{"compound": "amorphous InGaZnO4", "system": "O atom (bonded to 1 In, 1 Ga and 1 Zn; 3.04 Å from the defect) at an O vacancy (charge 0; the missing O was bonded to 1 In, 1 Ga and 1 Zn; nearest metals Ga at 1.8 Å, In at 2.1 Å, Zn at 2.4 Å, Ga at 2.8 Å and Ga at 3.2 Å)", "method": "r²SCAN", "remark": "not checked against measurements; a learned potential made the glass; it may ionize in a larger cell; with the core hole its sign may differ", "ΔEB(O 1s, initial state) with respect to the pristine-film O average [eV]": -0.23, "ΔEB(O 1s, initial state) with respect to the same site in the defect-free cell [eV]": 0.13}
{"compound": "amorphous SiO2 with 4.1 OH per nm²", "system": "bis(ethylcyclopentadienyl)ruthenium adsorbed on a full inhibitor layer of acetic acid (bound by AcOH + OH* → C2H3O2* + H2O; 3.4 per nm²), less one molecule per cell,, 1.45 nm² cell", "method": "transition-state theory on optB88-vdW//r2SCAN+rVV10", "remark": "not checked against measurements; one patch of a glass that a learned potential made; the slab has a lower form; with estimated vibrations", "Arrhenius Ea for molecular desorption at 250 °C [eV]": 0.91, "log10(k_des/s⁻¹) for molecular desorption at 150 °C": 7.3, "log10(k_des/s⁻¹) for molecular desorption at 250 °C": 9.4, "log10(k_des/s⁻¹) for molecular desorption at 350 °C": 10.8}
{"compound": "the reaction Al(CH3)3Cl* + RuCl(CO)3* → Ru(CH3)Cl(CO)3* + Al(CH3)2Cl* on Ru(0001)", "method": "r2SCAN+rVV10//rev-vdW-DF2", "remark": "this method puts whole depositions too far uphill; a bond is so stretched that an adsorbate may be little more than its pieces", "energy of reaction with all species adsorbed separately [eV]": 1.00}